{"compound": "Ga4SbAs3", "space_group": "Amm2", "method": "r2SCAN meta-GGA", "energy of mixing from GaAs and GaSb in the P42/mnm structure [meV/atom]": 26.25}
{"compound": "Ga2SbAs", "space_group": "Cmmm", "method": "r2SCAN+D3(BJ)", "remark": "doubtful: it includes the strain energy of another functional's geometry", "energy of mixing from GaAs and GaSb in the P42/mnm structure [meV/atom]": 17.90}